Computed values

| crystal | system | functional | remark | result |
|---|---|---|---|---|
| a 2-atom Co cluster on Si(111), with one H on each top Si atom | lowest form found, including any reaction with the surface | r²SCAN+rVV10 | an atom lies within the surface; the lowest form lies wholly beneath the top layer; it reacts with the surface, and a lower structure may well be missing | shortest bond length to surface Si 2.27 Å; cluster charge by Bader (QTAIM) partitioning -0.10 e; cluster/support interaction energy with the isolated cluster kept at its adsorbed geometry (positive for attraction) 5.27 eV |
| amorphous HfO2 with 6.7 OH per nm² | etch step *Hf + *OH + HCl(g) → *Hf-Cl + H2O(g) (HCl turning OH into H2O), 1.19 nm² cell | r²SCAN+rVV10 | not checked against measurements; one patch of a glass that a learned potential made | overall reaction energy, separated reactants to separated products 0.55 eV; lowest reaction energy found among the sites, separated reactants to separated products -0.69 eV; reaction energy from the separated reactants to the adsorbed products, before desorption -0.66 eV |